| crystal | symmetry | case | functional | remark | result | experiment |
|---|---|---|---|---|---|---|
| CuFeLa$_{4}$O$_{8}$ | #65 | biaxially strained by -1.6% in the (010) plane | DFT (PBEsol) | - | calculated band gap 0.0 eV | - |
| ordered Ga$_{0.5}$Al$_{0.5}$As$_{0.5}$Sb$_{0.5}$ | #160 | - | rev-vdW-DF2 | - | elastic constant C44 28.32 GPa | - |
| Sn$_{3}$SSe$_{5}$ | - | 2D sheet | hybrid DFT (HSE06) | - | calculated smallest direct gap 1.456 eV | - |
| InGa$_{5}$N$_{6}$ | #156 | biaxially strained by -1% in the (0001) plane | r2SCAN+rVV10 | - | volume 12 Å³ per atom | - |
| ZrAl$_{2}$SrO$_{6}$ | #155 | - | DFT (PBEsol) | - | density 5.357 g/cm³; mean distance to the nearest neighbour 1.956 Å; lattice constant a 5.262 Å; lattice constant c 12.75 Å; mean distance from the Sr site to its 12 nearest neighbours 2.652 Å | - |
| TaScLaKO$_{6}$ | #99 | - | hybrid DFT (HSE06) | - | calculated band gap 3.4 eV | - |
| GaAl2B3Sb6 | P3m1 | - | DFT (r2SCAN) | - | energy of formation 0.2 eV per atom | - |
| In$_{6}$BAs$_{7}$ | #160 | - | GFN1-xTB (tight binding) | - | volume 26 Å³ per atom | - |
| NiAl | #166 | - | DFT (LDA) | - | density of states within about 0.2 eV of the Fermi level 0.370 states/eV per atom | - |
| Ba2SnTiO6 | P4/mmm | - | PET-MAD-S 1.6+D3(BJ) (machine-learned potential) | - | volume 13 Å³ per atom | - |
| cubic antiperovskite PdCu$_{3}$N | - | - | DFT (PBEsol) | - | density of states within about 0.2 eV of the Fermi level 0.098 states/eV per atom; shear modulus (Hill average) 74.46 GPa; Young's modulus (Hill average) 197.7 GPa; elastic constant C11 330.3 GPa; elastic constant C12 122.0 GPa; elastic constant C44 59.33 GPa | - |
| TiSiC$_{2}$ | #156 | - | DFT (PBE) | - | energy of formation -0.1 eV per atom | - |
| wurtzite AlSb | P63mc | - | GW (G0W0@PBE) | - | calculated band gap 1.5 eV | AlSb (F-43m): band gap 1.6 eV (300 K) |
| Cr$_{2}$TlKF$_{6}$ | #225 | - | DFT (PBEsol) | - | calculated band gap 0.0 eV | - |
| Zn$_{2}$MgO$_{3}$ | #5 | - | DFT (PBE) | - | mean electron mass 0.23 electron masses | - |
| ordered AuGaSe$_{0.5}$Te$_{1.5}$ | #42 | - | DFT (PBE) | - | energy of formation 0.0 eV per atom | - |
| rock-salt cadmium telluride | #225 | - | PBE+D3 | - | density of states within about 0.2 eV of the Fermi level 0.430 states/eV per atom; mean Fermi velocity 5.607 10⁵ m/s | - |
| CoLi$_{2}$GeO$_{4}$ | #10 | [010] axis strained uniaxially by +2% | DFT (PBEsol) | - | spin polarisation near the Fermi level -99.75 %; largest spin moment on one atom 2.479 μB; energy relative to the unstrained cell 2.977 meV/atom; uniaxial stress, positive in tension 5.356 GPa | - |
| AgLiSe | #4 | - | DFT (PBEsol) | - | volume 18 Å³ per atom | - |
| Cd2ZnTe3 | Imm2 | -1% biaxial strain in the (010) plane | DFT (PBEsol) | - | lattice constant a 4.433 Å; lattice constant b 13.58 Å; lattice constant c 6.304 Å; density 5.889 g/cm³; mean distance to the nearest neighbour 2.682 Å; shortest distance from Zn to its first shell of neighbours 2.623 Å | - |
| ordered GaP$_{0.5}$As$_{0.5}$ | #31 | - | hybrid DFT (HSE06) | - | calculated smallest direct gap 2.074 eV | GaP0.5As0.5 (alloy, F-43m): smallest direct gap 2.04 eV (polycrystal, 1e+17 carriers per cm³, 300 K, electroreflectance) |
| Cd$_{3}$SeTe$_{2}$ | #156 | - | PBE0@PBE | - | calculated smallest direct gap 1.605 eV | - |
| zinc-blende mercury selenide | - | - | DFT (LDA) | - | longitudinal speed of sound in a polycrystal 3.050 km/s; transverse speed of sound in a polycrystal 1.321 km/s; elastic Debye temperature 146.4 K | Debye temperature 151 K |
| Nb$_{2}$BiSbS$_{4}$ | #164 | biaxially strained by +1% in the (0001) plane | PET-OMat-S (machine-learned potential) | - | volume 22 Å³ per atom | - |
| perovskite potassium zinc fluoride | - | [001] axis strained uniaxially by -2.25% | DFT (r2SCAN) | - | mean electron mass 0.46 electron masses | - |
| Sr2TiPbO6 | P4/mmm | - | DFT (PBEsol) | - | energy of formation -2.4 eV per atom | - |
| PbInS | #166 | - | rev-vdW-DF2 | - | density of states within about 0.2 eV of the Fermi level 0.548 states/eV per atom | - |
| PbSi$_{3}$Ge$_{4}$ | #38 | - | DFT (PBEsol) | doubtful: it includes the strain energy of another functional's geometry | energy of formation 0.2 eV per atom | - |
| wurtzite BeTe | P63mc | -3.6% biaxial strain in the (0001) plane | DFT (LDA) | - | static permittivity 8 | - |
| FeNaSe$_{2}$O$_{8}$ | #12 | - | PBE+U | - | net moment 0.4 μB per atom | - |
| VTiZrN | #187 | biaxially strained by -2% in the (0001) plane | DFT (PBEsol) | - | lattice constant a 2.949 Å; lattice constant c 14.41 Å; density 6.243 g/cm³; mean distance to the nearest neighbour 2.303 Å; shortest distance from Zr to its first shell of neighbours 2.228 Å; longest distance from Zr to its first shell of neighbours 2.228 Å | - |
| RuHfSn$_{2}$O$_{6}$ | #123 | at a pressure of 4 GPa | DFT (PBEsol) | - | lattice constant a 3.971 Å; lattice constant c 7.971 Å; density 8.099 g/cm³; mean distance to the nearest neighbour 2.130 Å; shortest distance from Ru to its first shell of neighbours 1.944 Å; longest distance from Ru to its first shell of neighbours 1.985 Å | - |